Simulation summary

Q: What does revTPSS give for CuIrNbRu (space group Pmmm, No. 47)?
A: The volume is 14.1 Å³ per atom.

Task: estimate the PET-MAD-S 1.6 (machine-learned potential) result for Ag2CdSnS2Se2 (space group P1).
Answer: transverse speed of sound in a polycrystal 1.303 km/s and elastic Debye temperature 146.2 K

Q: What does vdW-DF give for AsCF5N2OS2 (space group P2_1/c, No. 14) (remark: doubtful)?
A: The mean electron effective mass is 5.44 electron masses.

Q: What does LAK give for La4O4S3Se (space group Cm, No. 8) (4 GPa) (remark: doubtful)?
A: The hole mass (harmonic mean over directions) is 0.896 m_e.

Q: What does SCAN+rVV10 give for ordered Ga0.4Al0.6P (space group Cm, No. 8) (using the Ga2Al3As5 cell parameters)?
A: The theoretical smallest direct gap is 2.080 eV.

Task: estimate the PBEsol result for HfLa2Pt4Sc2Zr (space group C222, No. 21) (shear strain of +4.5% between the [100] and [001] directions).
Answer: density of states within about 0.2 eV of the Fermi level 0.833 states/eV per atom, energy relative to the unstrained cell 7.059 meV/atom and shear stress 2.208 GPa

Task: estimate the PBEsol result for GeSiO4 (space group P-421m) (+1.6% biaxial strain in the (100) plane) (remark: without LO-TO splitting).
Answer: highest zone-center phonon frequency 854 cm⁻¹

Q: What does PBEsol give for IrO3Ru (space group Pm-3m, No. 221) (remark: doubtful)?
A: The refractive index at 193 nm is 2.075 and the extinction coefficient at 193 nm is 1.493.

Task: estimate the PET-OMat-S (machine-learned potential) result for CoLaNiSn2 (space group P4/nmm, No. 129).
Answer: lowest optical phonon at the zone centre (negative if imaginary) 31.15 cm⁻¹

Q: What does M11-L give for YIrAgAl5 (space group C2/m)?
A: The density of states within about 0.4 eV of the Fermi level is 0.331 states/eV per atom.

Task: estimate the TPSS result for Fe2S3 (iron sesquisulfide) (space group R-3c, No. 167).
Answer: density of states within about 0.2 eV of the Fermi level 0.610 states/eV per atom

Task: estimate the r2SCAN result for AgGa3La2Pd3Pt (space group Cm, No. 8) (ε_biax = -2% in the (001) plane) (remark: doubtful: it relaxed to a cell whose proportions differ from the given one's by over 8%).
Answer: density of states within about 0.4 eV of the Fermi level 0.549 states/eV per atom, energy relative to the unstrained cell 3.144 meV/atom and mean in-plane stress, positive in tension -0.582 GPa

Task: estimate the r2SCAN+SOC result for Au3Nb (space group Pmmn, No. 59).
Answer: density of states within about 0.2 eV of the Fermi level 0.358 states/eV per atom

Task: estimate the RPA@r2SCAN result for B3Nb5Ti (space group R3, No. 146).
Answer: formation energy -0.31 eV per atom

Q: What does PBEsol give for FeMoP2Sr (space group I-4m2, No. 119) (up-up-down spin configuration) (remark: doubtful)?
A: The energy relative to the parallel start is 5.493 meV per Fe atom.

Q: What does HSE06 give for Al3As8Ga3In2 (space group P3m1, No. 156) (P3m1-type order, 20% pairs of dissimilar atoms)?
A: The volume is 24.2 Å³ per atom.

Q: What does r2SCAN give for Ag5WZn4 (space group P4/mmm, No. 123)?
A: The density of states within about 0.2 eV of the Fermi level is 0.349 states/eV per atom.

Task: estimate the r2SCAN+rVV10 result for MnPPd (space group P4/nmm, No. 129) (using the MnNiP cell parameters).
Answer: density of states within about 0.2 eV of the Fermi level 0.601 states/eV per atom, spin polarisation near the Fermi level -4.70 % and largest spin moment on one atom 3.509 μB

Q: What does r2SCAN give for NTi2Zn MAX phase?
A: The formation energy is -1.15 eV per atom.

Q: What does MS2 give for AgLiP2Sr2 (space group Amm2, No. 38) (remark: doubtful: it includes the strain energy of another functional's geometry)?
A: The formation energy is -0.92 eV per atom.

Task: estimate the PBEsol result for Ba2Bi2Mg (space group Cmc2_1, No. 36) (-2.4% strain applied along the [010] axis).
Answer: volume 38.6 Å³ per atom

Task: estimate the PBEsol result for ordered Ge0.5Sn2.5C (space group Pm, No. 6).
Answer: formation energy 0.49 eV per atom

Task: estimate the r2SCAN+D3(BJ) result for HfSe6Ti2 (space group P-31m, No. 162) (P-31m-type order, 33% pairs of dissimilar atoms).
Answer: formation energy -1.38 eV per atom

Task: estimate the WC result for Cu3Pt4 (space group R3, No. 146) (remark: doubtful: it includes the strain energy of another functional's geometry).
Answer: formation energy -0.09 eV per atom

Q: What does r2SCAN+rVV10 give for GaNV3 (space group Cmcm, No. 63)?
A: The density of states within about 0.2 eV of the Fermi level is 0.741 states/eV per atom.

Q: What does HSE06 give for Cl5GaNa4 (space group C2/m, No. 12)?
A: The lattice constant a is 13.52 Å, the lattice constant b is 4.041 Å, the lattice constant c is 10.01 Å, the density is 2.369 g/cm³, the mean distance to the nearest neighbour is 2.830 Å and the β of the conventional cell is 119.7 °.

Q: What does PBEsol give for ordered Si1.5Sn0.5C (space group P3m1, No. 156)?
A: The bulk modulus is 125 GPa.

Q: What does PBEsol+SOC give for GdAu2Si2 (space group P4/nmm)?
A: The density of states within about 0.2 eV of the Fermi level is 0.488 states/eV per atom, the largest spin moment on one atom is 6.699 μB and the largest orbital moment on one atom, in size is 0.123 μB.

Q: What does PBEsol give for HfO8Si2Zr (space group Cm, No. 8)?
A: The hole mass (harmonic mean over directions) is 3.228 m_e.

Q: What does MACE-MPA-0 (machine-learned potential) give for MnCo4Pt (space group P2/m) (+4.5% uniaxial strain along [100])?
A: The volume is 12.7 Å³ per atom.

Task: estimate the HSE06 result for W (wolfram) (-1.5% axial strain along [110] at fixed cross-section).
Answer: density of states within about 0.2 eV of the Fermi level 0.285 states/eV per atom and mean Fermi velocity 10.32 10⁵ m/s

Q: What does PBEsol give for Cr3Te4 (space group R-3, No. 148) (using the Mo3Te4 cell parameters)?
A: The density of states within about 0.4 eV of the Fermi level is 0.684 states/eV per atom, the shear modulus (Hill average) is 13.31 GPa, the Young's modulus (Hill average) is 32.05 GPa, the elastic constant C11 is 40.11 GPa, the elastic constant C12 is 8.04 GPa and the elastic constant C13 is 9.32 GPa.